DFT results

compound & space group & method & effective density of valence states at 300 K [per cm³] & distance to the next valence band of its spin [eV] & distance to the valence top of the other spin [eV] \\
\hline
AgHgNpCl6 & P312 & r²SCAN+rVV10 & 4.5e+20 & 0.07 & 1.33 \\
Br5 Cs2 I1 Nb1 & I4mm & r²SCAN+rVV10 & 3e+19 & 1.80 & 1.35 \\
cesium uranium neptunium sulfide (Cs$_4$U$_3$NpS$_{12}$) & Im-3m & r²SCAN+rVV10 & 1.3e+20 & 0.00 & 0.02 \\
cesium iron selenide (Cs$_2$FeSe$_2$) & Ibam & r²SCAN+rVV10 & 1.4e+21 & 0.00 & 0.37 \\
As1 Cr1 S1 & P2$_1$3 & r2SCAN & 1.1e+20 & 0.05 & 0.01 \\
copper magnesium zinc oxide (CuMg$_{30}$ZnO$_{32}$) & P4/mmm & r2SCAN & 5.3e+20 & 1.43 & 0.54 \\
Mn2 O14 Si4 Zn3 & C2/c & r²SCAN+U & 4.8e+20 & 0.12 & 0.76 \\
sodium lanthanum cerium sulfide (Na$_3$LaCe$_2$S$_6$) & C2/m & r²SCAN+rVV10 & 1.3e+21 & 0.00 & 2.07 \\
Cl1 Mn1 O6 Se2 Sm1 & P-1 & r²SCAN+U & 4.2e+20 & 0.00 & 0.92 \\
FrNiFeF6 & Imma & r²SCAN+U & 1.5e+20 & 0.24 & 0.08 \\
Rb4VSe4 & P42/nmc & r²SCAN+rVV10 & 2.8e+20 & 0.00 & 1.16 \\
cesium bismuth iron chloride (CsBiFeCl$_6$) & C2 & r²SCAN+U+rVV10 & 1.9e+20 & 0.86 & 0.85 \\
B2 Eu1 F10 H1 & P2$_1$/m & r2SCAN & 6.8e+20 & 0.03 & 0.78 \\
B2 Ni1 O6 Pt1 & R-3 & r²SCAN+U & 5.2e+20 & 0.23 & 0.01 \\
cobalt iron vanadium oxide (CoFeV$_4$O$_{12}$) & P1 & r²SCAN+U & 8.6e+20 & 1.09 & 1.32 \\
La1 Mn1 O6 Sn1 Sr1 & P1 & r²SCAN+U & 1.8e+19 & 0.40 & 1.45 \\